Computed values

α-Cl₉Cs₃Sb₂ (P321, no. 150) / PBEsol / electron effective mass m* 0.86 m_0
tetragonal AsIn₂N (P-4m2, no. 115) / PBE / mean density of states in a window of roughly ±0.2 eV centred on EF 0.146 states/eV per atom